Calculations on a nearest-neighbor Al_{Ge}–S_{Ge} pair in Ge-I (at the measured lattice, charge 0, spin 1/2, about C3v symmetry, nucleus: Ge with 4 Ge at 2.45 to 2.46 Å, 9.78 Å from the atom with the most spin, mean of 3 alike) with hybrid DFT (HSE06) (remark: the cell is far too small for this state; sensitive to the k-mesh; rough, as it's sensitive to the k-mesh; the isotropic part lacks core polarization) yield a smallest-magnitude principal value of the ⁷³Ge hyperfine tensor of -5.62 MHz, a ⁷³Ge A-tensor principal component (second largest in magnitude) of -5.63 MHz and a largest-magnitude principal value of the ⁷³Ge hyperfine tensor of -5.90 MHz.

With hybrid DFT (HSE06), we obtain for a nearest-neighbor F_{O}–V_{Ge} pair in alpha-quartz GeO₂ in P3₁21 (charge 0, spin 1/2, about C1 symmetry, nucleus: Ge with 4 O at 1.73 to 1.74 Å, 4.39 Å from the atom with the most spin) (remark: the isotropic part lacks core polarization) a smallest-magnitude principal value of the ⁷³Ge hyperfine tensor of 0.82 MHz, a ⁷³Ge A-tensor principal component (second largest in magnitude) of 0.85 MHz and a largest-magnitude principal value of the ⁷³Ge hyperfine tensor of 0.87 MHz.

With hybrid DFT (HSE06), we obtain for a nearest-neighbor Ge_{C}–Cᵢ pair in cubic C in Fd-3m (charge +1, spin 1/2, about C1 symmetry, nucleus: Ge with 4 C at 1.78 to 1.82 Å, part of the defect, 2.38 Å from the atom with the most spin) (remark: the isotropic part lacks core polarization) a smallest-magnitude principal value of the ⁷³Ge hyperfine tensor of 3.44 MHz, a ⁷³Ge A-tensor principal component (second largest in magnitude) of 4.25 MHz and a largest-magnitude principal value of the ⁷³Ge hyperfine tensor of 4.97 MHz.